DFT results

Compound & Symmetry & Case & Functional & Remark & Result \\
\hline
BaAlGe & P-6m2 & - & DFT (PBEsol) & - & atomic volume 27 A^3/atom \\
tetragonal Ba2TiSnS6 & P4mm & -0.8% biaxial strain in the (001) plane & DFT-LDA & doubtful: it relaxed to a cell whose proportions differ from the given one's by over 8% & D(E) averaged from about 0.2 eV below to about 0.2 eV above E_F 0.298 states/eV per atom; energy relative to the unstrained structure 0.724 meV atom⁻¹; mean in-plane stress σ_∥ (positive = tensile) -0.644 GPa \\
MgCd2ZnSe4 & P-42m & - & HSEsol & - & CBM effective mass 0.14 m_e \\
Pd3Au2Sn3 & R-3m & - & rev-vdW-DF2 & doubtful & D(E) averaged from about 0.2 eV below to about 0.2 eV above E_F 0.390 states/eV per atom \\
tetragonal Ag5FCl4 & I4/mmm & +2.4% biaxial strain in the (001) plane & PBE0 & - & calculated minimum direct band gap 3.467 eV \\
orthorhombic Al4GeO4 & Cmc21 & - & r2SCAN meta-GGA & - & atomic volume 15 A^3/atom \\
MgInSnP & P4mm & - & BLYP & - & atomic volume 29 A^3/atom \\
MnRhCoAl & F-43m & - & OFR2 & - & calculated band gap 0.0 eV \\